First-principles data

Task: estimate the TASK on r2SCAN geometries result for GaSb (F-43m) with Ge on 3.12% of the Sb sites (5.5×10²⁰ cm⁻³) (periodic array of neutral dopants, at the undoped r2SCAN+rVV10 lattice, no spin-orbit coupling) (remark: not checked against measurements).
Answer: Fermi level depth below the valence band maximum (undoped host, rigid-band approximation, same hole concentration) 0.272 eV and D(E_F) for rigid bands of the pure host at matched hole density 3.2e+21 per eV per cm³

Task: estimate the r²SCAN result for Mg-doped AlP (F-43m, 7.6×10²⁰ cm⁻³, 3.12% of Al sites substituted) (neutral dopants arranged periodically, fixed undoped r2SCAN cell, without spin-orbit interaction) (remark: not checked against measurements).
Answer: penetration of the Fermi level into the valence band 0.107 eV and conduction band minimum relative to the Fermi level 2.006 eV

Q: What does r²SCAN give for BP (F-43m) with Si on 6.25% of the P sites (2.7×10²¹ cm⁻³) (periodic array of neutral dopants, at the undoped r2SCAN lattice, no spin-orbit coupling) (remark: not checked against measurements; the Fermi level is uncertain)?
A: The penetration of the Fermi level into the valence band is 0.492 eV and the conduction band minimum relative to the Fermi level is 1.773 eV.

Q: What does LAK on r2SCAN geometries give for germanium (space group Fd-3m) with a substitutional beryllium concentration of 1.4×10²¹ atoms/cm³ (3.12 at.%) (neutral dopants arranged periodically, fixed undoped r2SCAN cell, without spin-orbit interaction, E_c evaluated at L) (remark: not checked against measurements)?
A: The Fermi level depth below the valence band maximum (undoped host, rigid-band approximation, same hole concentration) is 0.717 eV and the D(E_F) for rigid bands of the pure host at matched hole density is 7e+21 per eV per cm³.

Q: What does LAK on r2SCAN geometries give for bulk ZnTe (F-43m) in which Li substitutes for 6.25% of the Zn (N_Li = 1.1×10²¹ cm⁻³) (ordered neutral dopants, r2SCAN+rVV10 lattice parameters of the pristine host, spin-orbit coupling neglected) (remark: not checked against measurements)?
A: The E_VBM − E_F of the pure host at equal hole concentration with a homogeneous compensating background charge is 0.251 eV.

Q: What does LAK on r2SCAN geometries give for Sn-doped InSb (F-43m, 4.5×10²⁰ cm⁻³, 3.12% of Sb sites substituted) (ordered neutral dopants, r2SCAN+rVV10 lattice parameters of the pristine host, spin-orbit coupling neglected) (remark: not checked against measurements)?
A: The Fermi level depth below the valence band maximum (undoped host, rigid-band approximation, same hole concentration) is 0.198 eV and the D(E_F) for rigid bands of the pure host at matched hole density is 3.6e+21 per eV per cm³.

Task: estimate the r²SCAN result for C-doped GaSb (F-43m, 5.5×10²⁰ cm⁻³, 3.12% of Sb sites substituted) (ordered neutral dopants, r2SCAN+rVV10 lattice parameters of the pristine host, spin-orbit coupling neglected) (remark: not checked against measurements).
Answer: penetration of the Fermi level into the valence band 0.227 eV

Task: estimate the LAK on r2SCAN geometries result for C-doped AlSb (F-43m, 5.4×10²⁰ cm⁻³, 3.12% of Sb sites substituted) (ordered neutral dopants, r2SCAN+rVV10 lattice parameters of the pristine host, spin-orbit coupling neglected) (remark: not checked against measurements).
Answer: Fermi level depth below the valence band maximum (undoped host, rigid-band approximation, same hole concentration) 0.180 eV and D(E_F) for rigid bands of the pure host at matched hole density 4.5e+21 per eV per cm³

Q: What does r2SCAN on r2SCAN+rVV10 geometries give for P3̅m1 HfS2 with N at 6.2×10²⁰ cm⁻³ on 2.08% of S sites (bulk layered structure, periodically repeated neutral impurities, r2SCAN+rVV10 lattice of the pure host, spin-orbit coupling not included) (remark: not checked against measurements)?
A: The Fermi level depth below the valence band maximum (undoped host, rigid-band approximation, same hole concentration) is 0.126 eV and the D(E_F) for rigid bands of the pure host at matched hole density is 5.1e+21 per eV per cm³.

Q: What does TASK on r2SCAN geometries give for P-doped ZnTe (F-43m, 2.8×10²⁰ cm⁻³, 1.56% of Te sites substituted) (ordered neutral dopants, r2SCAN+rVV10 lattice parameters of the pristine host, spin-orbit coupling neglected) (remark: not checked against measurements)?
A: The penetration of the Fermi level into the valence band is 0.102 eV and the conduction band minimum relative to the Fermi level is 2.704 eV.

Task: estimate the TASK on r2SCAN geometries result for C-doped InSb (F-43m, 9.0×10²⁰ cm⁻³, 6.25% of Sb sites substituted) (ordered neutral dopants, r2SCAN+rVV10 lattice parameters of the pristine host, spin-orbit coupling neglected) (remark: not checked against measurements).
Answer: Fermi level depth below the valence band maximum (undoped host, rigid-band approximation, same hole concentration) 0.324 eV and D(E_F) for rigid bands of the pure host at matched hole density 4.6e+21 per eV per cm³

Q: What does LAK on r2SCAN geometries give for CdTe (F-43m) with As on 1.56% of the Te sites (2.3×10²⁰ cm⁻³) (periodic array of neutral dopants, at the undoped r2SCAN+rVV10 lattice, no spin-orbit coupling) (remark: not checked against measurements)?
A: The penetration of the Fermi level into the valence band is 0.074 eV and the conduction band minimum relative to the Fermi level is 1.440 eV.